First-principles data

Calculations on rhombohedral Cs₄MgP₂ (space group R3̄m, #166) with HSE06 yield a K0 of 12 GPa.
Calculations on tetragonal SmScGe (space group I4/mmm, #139) with MACE-MPA-0 (machine-learned potential) yield a K0 of 59 GPa.
With PBEsol, we obtain for Sn4Ge6SiC (space group Cm) a K0 of 64 GPa.
With MACE-MPA-0 (machine-learned potential), we obtain for TiMo5PtAl (space group Pmm2) a K0 of 232 GPa.
With MACE-MPA-0 (machine-learned potential), we obtain for tetragonal Hf₅ScMn₂Ru₄ (space group I4/mmm, #139) a K0 of 161 GPa.
With PET-MAD-S 1.6 (machine-learned potential), we obtain for Zn5SeTe4 (space group Cm) a K0 of 49 GPa.
With PET-OMAD-S (machine-learned potential), we obtain for rhombohedral V₃N₂ (space group R3̄c, #167) a K0 of 270 GPa.
Calculations on triclinic SrCaAs₂P₄ (space group P1, #1) with PBEsol yield a K0 of 51 GPa.
Calculations on CaAuGa (space group C2/m) with PBEsol yield a K0 of 70 GPa.
With MACE-MPA-0 (machine-learned potential), we obtain for tetragonal IrAlO₄ (space group I4₁md, #109) a K0 of 185 GPa.
With vdW-DF2, we obtain for orthorhombic AuAlS₂ (space group Ibam, #72) a K0 of 25 GPa.
Calculations on monoclinic Zn₄SeTeS₂ (space group Cm, #8) with r2SCAN yield a K0 of 66 GPa.
With PBEsol, we obtain for VNbO4 (space group Pmma) a K0 of 115 GPa.
Calculations on orthorhombic HfTiIr₄Ga₂ (space group Cmmm, #65) with HSE06 yield a K0 of 249 GPa.
With MACE-MPA-0 (machine-learned potential), we obtain for monoclinic Sr₂Sc₄SO₇ (space group C2/m, #12) a K0 of 116 GPa.
With PBEsol, we obtain for orthorhombic MgCdZnS₃ (space group Imm2, #44) a K0 of 66 GPa.